DFT results

NiCoSi4 [No. 166], ε = +3% along [0001], all other strain components zero | GFN1-xTB (tight binding) | total energy per atom referenced to zero strain: 6.888 meV atom⁻¹ | σ (uniaxial, tension positive): 4.601 GPa
W2InAgO8 [No. 13], biaxial ε_∥ = -0.8%, (001) plane | r2SCAN | total energy per atom referenced to zero strain: 1.051 meV atom⁻¹ | avg. in-plane stress (+ = tension): -1.436 GPa
ordered Zr0.25Ti0.75N [No. 65], biaxial ε_∥ = -0.8%, (001) plane | GFN1-xTB (tight binding) | total energy per atom referenced to zero strain: 1.465 meV atom⁻¹ | avg. in-plane stress (+ = tension): -3.561 GPa
ordered Sc0.8In0.2N [No. 71], biaxial ε_∥ = +0.75%, (100) plane | PET-OMat-S+D3(BJ) (machine-learned potential) | total energy per atom referenced to zero strain: 1.686 meV atom⁻¹ | avg. in-plane stress (+ = tension): 3.162 GPa
Zn4CdMgO6 [No. 8], shear strain of +5.4% between the [001] and [010] directions | r2SCAN | total energy per atom referenced to zero strain: 4.022 meV atom⁻¹ | shearing stress: 1.920 GPa
Pt6GeSi2 [No. 157], biaxial ε_∥ = +0.75%, (0001) plane | PET-MAD-S 1.6 (machine-learned potential) | total energy per atom referenced to zero strain: 0.665 meV atom⁻¹ | avg. in-plane stress (+ = tension): 0.951 GPa
ordered CsI0.5Br0.5 [No. 225], +1.6% biaxial strain parallel to (001), zero out-of-plane strain | SevenNet-0 (machine-learned potential) | total energy per atom referenced to zero strain: 1.495 meV atom⁻¹ | avg. in-plane stress (+ = tension): 0.324 GPa
AlGa2As3 [No. 119], biaxial ε_∥ = +3%, (001) plane | PBE | total energy per atom referenced to zero strain: 12.95 meV atom⁻¹ | avg. in-plane stress (+ = tension): 2.873 GPa
ordered Hf0.25Zr0.75O2 [No. 1], biaxial ε_∥ = -4.5%, (001) plane | PBE | total energy per atom referenced to zero strain: 59.94 meV atom⁻¹ | avg. in-plane stress (+ = tension): -18.13 GPa
BSb, isolated sheet, both in-plane lattice constants changed by +2.4% | PBE | total energy per atom referenced to zero strain: 25.18 meV atom⁻¹ | mean in-plane stress (σ_xx + σ_yy)/2 (negative in compression): 2.638 N/m
ReVS4, isolated sheet, uniaxial strain of +4.5% parallel to the shortest primitive vector | LDA | total energy per atom referenced to zero strain: 20.91 meV atom⁻¹ | uniaxial stress (tension positive): 5.174 N/m
ZrO2 [Pca21], -1.2% uniaxial strain along [001] | PET-OMAD-S (machine-learned potential) | total energy per atom referenced to zero strain: 1.366 meV atom⁻¹ | σ (uniaxial, tension positive): -3.307 GPa
VCoSi [Pnma], +3.38% shear strain between [001] and [010] | PET-OMAD-S (machine-learned potential) | total energy per atom referenced to zero strain: 4.679 meV atom⁻¹ | shearing stress: 3.811 GPa
In3Sc4N7 [No. 166], biaxial ε_∥ = +2%, (0001) plane | PBE | total energy per atom referenced to zero strain: 11.90 meV atom⁻¹ | avg. in-plane stress (+ = tension): 7.842 GPa
GaP [R-3m], -1% biaxial strain in the (11-20) plane | PBEsol | total energy per atom referenced to zero strain: 2.331 meV atom⁻¹ | avg. in-plane stress (+ = tension): -1.868 GPa
ZrMoN2 [P-6m2], +1% biaxial strain in the (10-10) plane | SevenNet-0 (machine-learned potential) | total energy per atom referenced to zero strain: 2.596 meV atom⁻¹ | avg. in-plane stress (+ = tension): 3.900 GPa
NbTi2HfN4 [No. 99], biaxial ε_∥ = -0.75%, (100) plane | PET-MAD-S 1.6 (machine-learned potential) | total energy per atom referenced to zero strain: 1.391 meV atom⁻¹ | avg. in-plane stress (+ = tension): -2.912 GPa
CaGaN [P4/nmm], -0.8% biaxial strain in the (001) plane | PET-OMAD-S (machine-learned potential) | total energy per atom referenced to zero strain: 1.129 meV atom⁻¹ | avg. in-plane stress (+ = tension): -1.480 GPa
PtRu2Pd3Si3 [No. 38], biaxial ε_∥ = +2%, (001) plane | MACE-MPA-0 (machine-learned potential) | total energy per atom referenced to zero strain: 7.323 meV atom⁻¹ | avg. in-plane stress (+ = tension): 4.096 GPa
ordered Zr0.5Ti0.5S2 [No. 164], biaxial ε_∥ = +2%, (0001) plane | LDA | total energy per atom referenced to zero strain: 7.531 meV atom⁻¹ | avg. in-plane stress (+ = tension): 3.178 GPa
alpha-WB, biaxial ε_∥ = -2%, (001) plane | MACE-MPA-0 (machine-learned potential) | total energy per atom referenced to zero strain: 17.38 meV atom⁻¹ | avg. in-plane stress (+ = tension): -13.04 GPa
LiGaSe2 [R3m], +1.2% shear strain between [1-100] and [0001] | PET-OMAD-S (machine-learned potential) | total energy per atom referenced to zero strain: 0.111 meV atom⁻¹ | shearing stress: 0.125 GPa
10H-ZnS [No. 186], biaxial ε_∥ = -3%, (10-10) plane | PET-OMat-S (machine-learned potential) | total energy per atom referenced to zero strain: 15.13 meV atom⁻¹ | avg. in-plane stress (+ = tension): -4.012 GPa
zinc-blende GaAs [F-43m], +3% biaxial strain in the (001) plane | PBEsol | total energy per atom referenced to zero strain: 13.21 meV atom⁻¹ | avg. in-plane stress (+ = tension): 3.037 GPa